* a-ZrO₂-coated a-Al₂O₃, O atom (bonded to 3 Zr at 2.12 to 2.26 Å; 4.5 Å from the defect's centre; 3.6 Å into the amorphous ZrO2 from the other interface) at an O vacancy (charge +2; 4.1 Å into the amorphous ZrO2 from the interface) in a stack: PBEsol ΔSCF on HSE06 geometries (remark: atoms' shifts narrowly missed their lab check; one small model of the interface; includes a wider rearrangement of the stack) ΔBE(O 1s) vs. the interior mean of defect-free amorphous ZrO₂ 0.06 eV, O 1s core-level shift in the initial-state approximation, relative to the average for atoms inside the amorphous ZrO₂ in the absence of the defect 0.19 eV, ΔBE(O 1s), final-state component, w.r.t. avg. BE inside defect-free a-ZrO₂ -0.13 eV
* amorphous In-Ga-Zn oxide (In:Ga:Zn = 3:1:1), O atom (neighbours Zn at 2.01 Å (which has 4 O), In at 2.12 Å (5 O), In at 2.15 Å (5 O), In at 2.18 Å (5 O)), defect-free, quenched sample 6: r²SCAN ΔSCF (remark: not checked against measurements; a learned potential made the glass) E_B(O 1s) − ⟨E_B(O 1s, defect-free film)⟩ 0.32 eV
* O4 Si1 Zr1 (space group I4₁/amd, #141), (Y_Zr–F_O) defect complex, charge 0, atom: O with 1 Si at 1.61 Å, 1 Zr at 2.20 Å and 1 Y at 2.22 Å, 2.2 Å from the defect: r²SCAN ΔSCF (remark: such values missed their lab check) O 1s XPS chemical shift relative to the defect-free host -0.33 eV, initial-state contribution to the O 1s core-level shift relative to the perfect crystal -0.45 eV, final-state term of the O 1s CLS (referenced to the defect-free bulk) 0.12 eV
* GeO2 on Ge(001), O atom (bonded to 2 Ge at 1.74 to 1.76 Å with an angle of 135°; 2.2 Å from the defect's centre; 0.2 Å into the amorphous GeO2 from the interface) at an O vacancy (charge 0; 0.9 Å into the Ge from the interface) in a stack: r²SCAN ΔSCF on HSE06 geometries (remark: atoms' shifts narrowly missed their lab check; one small model of the interface) XPS binding-energy shift of O 1s from the same atom's defect-free value -0.01 eV
* a-Al₂O₃-coated a-InGa₃Zn₂O₈, O atom (bonded to 1 S at 1.50 Å and 1 Zn at 2.04 Å with an angle of 128°; bonded to the added S; 1.5 Å into the amorphous InGa3Zn2O8 from the interface) at an O vacancy with added S (charge +6; 0.3 Å into the amorphous InGa3Zn2O8 from the interface) in a stack: HSE06 ΔSCF (remark: atoms' shifts narrowly missed their lab check; one small model of the interface; includes a wider rearrangement of the stack; an unsure alignment; atoms move off their sites; the passivant doesn't stay bonded at the defect) ΔBE(O 1s) vs. the interior mean of defect-free amorphous InGa₃Zn₂O₈ 2.04 eV
* amorphous ZrO₂ sandwiched between TiN(001) electrodes with 5.2 additional O atoms/nm², added O atom (bonded to 5 Ti at 2.10 to 2.22 Å; 2.3 Å into the electrode from the electrode's outer plane) at interstitial O (2.3 Å into the electrode from the electrode's outer plane) in a stack: LAK ΔSCF on r²SCAN geometries (remark: atoms' shifts narrowly missed their lab check; one small model of the interface; includes a wider rearrangement of the stack; atoms move off their sites; the shift's zero is unsure by a few tenths of an eV; includes this model's interface dipole) O 1s BE shift (reference: mean peak position in defect-free amorphous ZrO₂, 3–5.5 Å from the metal) 0.99 eV
* a-HfO₂-coated a-Al₂O₃, O atom (bonded to 1 H at 1.02 Å and 2 Al at 1.77 to 1.83 Å; bonded to the added H; 4.1 Å into the amorphous Al2O3 from the interface) at interstitial H (charge +1; 4.9 Å into the amorphous Al2O3 from the interface) in a stack: PBEsol ΔSCF on HSE06 geometries (remark: atoms' shifts narrowly missed their lab check; one small model of the interface) ΔBE(O 1s) vs. the interior mean of defect-free amorphous Al₂O₃ 1.51 eV, O 1s core-level shift in the initial-state approximation, relative to the average for atoms inside the amorphous Al₂O₃ in the absence of the defect 1.01 eV, ΔBE(O 1s), final-state component, w.r.t. avg. BE inside defect-free a-Al₂O₃ 0.50 eV
* amorphous In-Zn mixed oxide with a molar In-to-Zn ratio of 1:3, O atom (of a hydroxyl; neighbours Zn at 2.04 Å (which has 4 O), Zn at 2.07 Å (4 O), In at 2.31 Å (6 O); H at 1.005 Å; 1.01 Å from the defect) at interstitial H (charge +1; as a hydroxyl; nearest metals Zn at 2.2 Å, Zn at 2.5 Å, In at 2.7 Å, In at 2.8 Å and Zn at 2.8 Å): HSE06 ΔSCF on r²SCAN geometries (remark: a learned potential made the glass; without the cell's charged background, about 0.2 eV higher per unit of positive charge) E_B(O 1s) − ⟨E_B(O 1s, defect-free film)⟩ 1.43 eV
* amorphous In-Ga-Zn-O (In:Ga:Zn = 1:3:2), O atom (of a hydroxyl; neighbours Ga at 1.88 Å (which has 5 O), Zn at 1.96 Å (4 O); H at 1.002 Å; 1.0 Å from the defect) at interstitial H (charge +1; as a hydroxyl; nearest metals Zn at 2.3 Å, Ga at 2.3 Å, Zn at 2.8 Å, Ga at 2.9 Å and Ga at 3.0 Å): r²SCAN ΔSCF (remark: a learned potential made the glass; includes a lasting rearrangement of the glass; without the cell's charged background, about 0.2 eV higher per unit of positive charge) E_B(O 1s) − ⟨E_B(O 1s, defect-free film)⟩ 1.10 eV
* monoclinic HfO2(010) between W(110) electrodes with 5.6 more O per nm², O atom (bonded to 3 Hf at 2.02 to 2.12 Å; 2.2 Å from the defect's centre; 3.8 Å into the monoclinic HfO2(010) from the electrode's outer plane) at an O vacancy (1.9 Å into the monoclinic HfO2(010) from the electrode's outer plane) in a stack: PBEsol ΔSCF on r²SCAN geometries (remark: atoms' shifts narrowly missed their lab check; one small model of the interface) XPS binding-energy shift of O 1s from the same atom's defect-free value 0.26 eV, ΔE_B^initial(O 1s) vs. the same atom without the defect 0.46 eV, final-state component of the O 1s CLS vs. the same atom in the defect-free cell -0.20 eV
* rhombohedral perovskite lanthanum aluminate, bismuth at the aluminum position, charge +2, atom: O with 1 Al at 1.89 Å, 1 Bi at 2.03 Å and 4 La at 2.51 to 3.11 Å, 2.0 Å from the defect: r²SCAN ΔSCF (remark: such values missed their lab check) O 1s XPS chemical shift relative to the defect-free host 1.00 eV, initial-state contribution to the O 1s core-level shift relative to the perfect crystal 1.34 eV, final-state term of the O 1s CLS (referenced to the defect-free bulk) -0.34 eV
* amorphous Ga-Zn oxide (Ga:Zn = 1:1), O atom (neighbours Ga at 1.92 Å (which has 4 O), Zn at 2.00 Å (4 O), Zn at 2.01 Å (4 O), Zn at 2.15 Å (4 O); 3.04 Å from the defect) at an O vacancy (charge 0; the missing O was bonded to 2 Ga and 1 Zn; nearest metals Ga at 1.7 Å, Zn at 1.9 Å, Ga at 2.9 Å, Ga at 3.0 Å and Ga at 3.6 Å): HSE06 ΔSCF on r²SCAN geometries (remark: not checked against measurements; a learned potential made the glass; includes a lasting rearrangement of the glass) E_B(O 1s) − ⟨E_B(O 1s, defect-free film)⟩ 0.37 eV
* Al₂O₃ on (0001)-oriented SiC (4H polytype), O atom (bonded to 1 C at 1.49 Å and 2 Al at 1.75 to 2.17 Å; 2.1 Å from the defect's centre; 0.6 Å into the amorphous Al2O3 from the interface at the C face (000-1) of 4H-SiC) at an O vacancy (charge +2; 1.8 Å into the amorphous Al2O3 from the interface at the C face (000-1) of 4H-SiC) in a stack: PBEsol ΔSCF on HSE06 geometries (remark: atoms' shifts narrowly missed their lab check; one small model of the interface; includes a wider rearrangement of the stack; atoms move off their sites) XPS binding-energy shift of O 1s from the same atom's defect-free value 1.30 eV, ΔE_B^initial(O 1s) vs. the same atom without the defect 1.37 eV, final-state component of the O 1s CLS vs. the same atom in the defect-free cell -0.07 eV
* amorphous Ga-Zn oxide (Ga:Zn = 2:1), O atom (neighbours Ga at 1.87 Å (which has 4 O), Ga at 1.90 Å (4 O), Ga at 1.91 Å (4 O); 2.51 Å from the defect) at an O vacancy (charge 0; the missing O was bonded to 2 Ga and 1 Zn; nearest metals Ga at 1.6 Å, Zn at 1.8 Å, Ga at 2.3 Å, Ga at 2.5 Å and Zn at 3.4 Å): r²SCAN ΔSCF (remark: not checked against measurements; a learned potential made the glass) E_B(O 1s) − ⟨E_B(O 1s, defect-free film)⟩ 0.84 eV
* monoclinic HfO2(001) on amorphous SiO2, O atom (bonded to 1 H at 0.97 Å and 2 Hf at 2.00 to 2.30 Å; bonded to the added H; 0.2 Å into the monoclinic HfO2 from the interface) at interstitial H (charge +1; 0.5 Å into the amorphous SiO2 from the interface) in a stack: r²SCAN ΔSCF on HSE06 geometries (remark: atoms' shifts narrowly missed their lab check; one small model of the interface) O 1s binding energy shift with respect to the average peak position within the monoclinic HfO₂ without the defect 2.16 eV
* hexagonal La₂O₃, (V_O–Zr_La) defect complex, charge +3, on the O site with 4 La at 2.37 to 2.45 Å, atom: O with 1 Zr at 2.17 Å and 4 La at 2.65 to 2.83 Å, 2.2 Å from the defect: r²SCAN ΔSCF (remark: such values missed their lab check) O 1s core-level shift relative to the same site in the perfect crystal 0.67 eV, O 1s binding energy minus its site-averaged value in the defect-free lattice 0.41 eV, O 1s BE shift due to initial-state effects, relative to the same lattice site in the pristine bulk 0.58 eV, final-state term of the O 1s CLS (referenced to the equivalent site in the defect-free bulk) 0.09 eV